Ge1 Mo1 Si1 (I4mm) was studied in rSCAN, where its theoretical bandgap energy equals 0.00 eV. Within r2SCAN, β-Si3N4 is found to have a theoretical bandgap energy of 4.90 eV. Measurements on Si3N4 (amorphous) find a band gap of 5.0 eV (298 K). Hf2 Li6 O7 (C2/c) was studied in PBEsol, where its theoretical bandgap energy equals 4.32 eV. Ga2O3 (R-3) (on the lattice of Al2O3) was studied in PBE0@PBE, where its theoretical bandgap energy equals 6.21 eV. Experimentally, unstrained Ga2O3 (C2/m) has a band gap of 4.9 eV (bulk). Within PBEsol, Al1 As1 In1 Sb1 (P3m1) (+1% [11-20] uniaxial strain, lateral dimensions fixed) is found to have a theoretical bandgap energy of 0.00 eV. Ga4 N3 P1 (P-43m) was studied in LAK, where its theoretical bandgap energy equals 0.46 eV. O6 Sn1 Sr2 Zr1 (I4/m) was studied in mBJ, where its theoretical bandgap energy equals 5.26 eV. Within PW91, Sn1 Ti3 (Fm-3m) is found to have a theoretical bandgap energy of 0.00 eV. Within SCAN, Co2 Ge2 La1 (I4/mmm) is found to have a theoretical bandgap energy of 0.00 eV. Within LDA, Hg1 P1 Pt5 (P4/mmm) is found to have a theoretical bandgap energy of 0.00 eV. wurtzite H4NF (under +6.75% shear between [1-100] and [0001]) was studied in GW (G0W0 from PBE), where its theoretical bandgap energy equals 9.53 eV. Within PBE, C1 Hf1 N1 Zr1 (R3m) (ε_biax = -2.4% in the (0001) plane) is found to have a theoretical bandgap energy of 0.00 eV.